Compound	Symmetry	Case	Functional	Remark	Result
Rh5Ni	-	(110) slab, around 8 Å thick, {100} surface in the parent cubic setting, substitutional Pt on the outermost Ni sites	DFT-PBEsol	-	E_vac − EF 5.34 eV
B20 RuGe	P213	cobalt at the ruthenium position (CoRu), substitution level 1/16	DFT-PBEsol	-	substitution energy E_sub 0.29 eV
La2Rh4ZnGa3	P-4m2	-	DFT-r2SCAN	-	lattice parameter along the a axis 4.312 Å; length of lattice vector c 10.08 Å
Ag4CuIn	Cm	neutral copper antisite on the silver site (CuAg) (next to 8 Ag and 4 In), calculated in a cell of 36 atoms	DFT-HSE06	-	DOS within ~0.4 eV of EF 0.242 states/eV per atom
Ba7SrGe4As8	P1	-	PBEsol+D3(BJ)	-	formation energy -0.93 eV/atom
Ag2TcI6	R-3	rhenium at the technetium position (ReTc), substitution level 1/4	DFT-PBEsol	doubtful: the cells may be in different spin or electronic states, so their differences needn't come from the stated change	cell spin magnetic moment 0.001 Bohr magnetons
KFeMo2O8	P-3m1	(10-10) surface, 9.8 Å film	vdW-DF2	doubtful	ionization energy 5.95 eV
SnZn3S4	P-43m	-	HISS+SOC	-	average electron effective mass 0.63 m_0
ScPdAuZn	F-43m	(110) surface, 11.3 Å film	DFT-PBEsol	-	E_vac − EF 4.07 eV
TiZrCN	R3m	fluorine at the nitrogen position (FN), substitution level 1/7	DFT-r2SCAN	-	substitution energy E_sub -0.94 eV
Rb2Li4Ac2Bi3Sb	Cm	-	DFT-r2SCAN	-	formation energy -0.89 eV/atom
Pt3Pd7	C2/m	(100) facet, 20.6 Å thick	HSEsol	-	calculated energy band gap 0.00 eV
La2Ir3RhGe4	P-4m2	neutral hydrogen interstitial (H(i)), calculated in a cell of 30 atoms	DFT-r2SCAN	-	maximum atomic displacement in the host lattice 0.064 Å
Sc5HfN4	-	(100) slab, around 13 Å in thickness, indices relative to the ordered structure's axes, outermost Sc exchanged for In	DFT-PBEsol	-	E_vac − EF 3.75 eV
CdHgTe2	I-42d	(110) surface, 6.9 Å film	MACE-MPA-0 (machine-learned potential)	-	surface energy σ 0.14 J m⁻²
RhCoNiAl3	P3m1	-	DFT-PBEsol	-	DOS within ~0.2 eV of EF 0.619 states/eV per atom; spin polarization near the Fermi level -3.38 %; maximum local spin moment 0.389 Bohr magnetons